DFT results

[DFT (PBE)] Pt3 Se4 Te2 [C2/m], 0.5 GPa: maximum distance from Pt to its first-shell neighbors = 2.682 Å, volumetric strain = -2.295 %
[DFT (PBEsol)] Pt4TiSi3 [Pm], -1.6% biaxial strain in the (010) plane: maximum distance from Pt to its first-shell neighbors = 2.945 Å, (010) out-of-plane strain = 2.519 %
[r2SCAN meta-GGA] Pt1 Ru11 [Pmm2]: maximum distance from Pt to its first-shell neighbors = 2.715 Å
[DFT (PBEsol)] Ge4 Ni2 Pd1 Pt1 [Pm], (001) in-plane biaxial strain of +1.5%: maximum distance from Pt to its first-shell neighbors = 2.933 Å, (001) out-of-plane strain = -1.815 %
[DFT-LDA] Au2 Cd1 Li1 Pt4 [Pmmm], (001) in-plane biaxial strain of +1.2%: maximum distance from Pt to its first-shell neighbors = 2.861 Å, (001) out-of-plane strain = -1.657 %
[DFT (PBEsol)] Pd1 Pt1 Si2 [Pmn21], +0.5% uniaxial deformation along [100]: maximum distance from Pt to its first-shell neighbors = 2.891 Å, average strain perpendicular to the loading direction = -0.195 %
[DFT (PBEsol)] Fe1 Ni2 Pt3 [P2/m], (001) in-plane biaxial strain of -0.8%: maximum distance from Pt to its first-shell neighbors = 2.707 Å, (001) out-of-plane strain = 0.617 %
[DFT (PBEsol)] Pt3Ge2 [Cmcm], +2.4% uniaxial strain along [010]: maximum distance from Pt to its first-shell neighbors = 2.961 Å, average strain perpendicular to the loading direction = -0.912 %
[r2SCAN meta-GGA] Pt4Si3Ge [Pm], +1.5% biaxial strain in the (001) plane: maximum distance from Pt to its first-shell neighbors = 3.053 Å, (001) out-of-plane strain = -1.377 %
[DFT (PBEsol)] Fe1 Mn1 Ni1 Pt1 [Pmmm], +1.5% uniaxial deformation along [001]: maximum distance from Pt to its first-shell neighbors = 2.608 Å, average strain perpendicular to the loading direction = -0.545 %
[r2SCAN meta-GGA] Ge1 Pd1 Pt3 Si3 [Pm], +2% uniaxial deformation along [010]: maximum distance from Pt to its first-shell neighbors = 3.023 Å, average strain perpendicular to the loading direction = -0.678 %
[r2SCAN meta-GGA] Ag1 Al1 Cu1 Pt1 [Pmmm], +0.8% uniaxial deformation along [010]: maximum distance from Pt to its first-shell neighbors = 2.861 Å, average strain perpendicular to the loading direction = -0.368 %
[DFT (PBE)] Ge2 Ni1 Pt1 [Pmc21], +1% uniaxial deformation along [100]: maximum distance from Pt to its first-shell neighbors = 2.930 Å, average strain perpendicular to the loading direction = -0.330 %
[PBE+D3(BJ)] Hf1 Pt1 Se2 Te2 [Pm], (100) in-plane biaxial strain of -1.5%: maximum distance from Pt to its first-shell neighbors = 2.775 Å, (100) out-of-plane strain = 1.810 %
[DFT (PBEsol)] Co1 Fe2 Ni8 Pt1 [Amm2]: maximum distance from Pt to its first-shell neighbors = 2.553 Å
[DFT (PBE)] Co1 Ge4 Pt3 [Pm], (010) in-plane biaxial strain of -0.8%: maximum distance from Pt to its first-shell neighbors = 3.015 Å, (010) out-of-plane strain = 0.983 %